Computed values

When LaCu2SiP (I4mm, No. 107) is calculated with r2SCAN, the average volume per atom is 16.7 Å^3/atom.

When Ca3MgTe4 (P4/mmm, No. 123) is calculated with r2SCAN+rVV10, the average volume per atom is 30.6 Å^3/atom.

When ScRhZn11 (C2/m, No. 12) is calculated with r2SCAN, the average volume per atom is 14.8 Å^3/atom.

We ran r2SCAN on Ta4FeGe3 (I4/mcm) and found that its average volume per atom is 15.7 Å^3/atom.

When LaYBiO2 (I4mm) is calculated with r2SCAN, the average volume per atom is 21.9 Å^3/atom.

We ran r2SCAN on La3Pt8In (R3m) and found that its average volume per atom is 19.6 Å^3/atom.

We ran r2SCAN+rVV10 on CsAs4O6I (P6/mmm, No. 191) and found that its average volume per atom is 19.5 Å^3/atom.

When beta-Ca(BH4)2 (P4_2/m, No. 84) is calculated with r2SCAN, the average volume per atom is 8.9 Å^3/atom.